Computed values

C49 HfSi2 (Cmcm), Ge substituting for Si (next to 4 Hf and 4 Si), 25% Ge
functional: DFT-r2SCAN
near-Fermi-level density of states (DOS, window half-width ≈ 0.4 eV): 0.237 states/eV per atom

rutile osmium dioxide, Bi_Os, 1 in every 8 substituted
functional: DFT-PBEsol
near-Fermi-level density of states (DOS, window half-width ≈ 0.4 eV): 0.560 states/eV per atom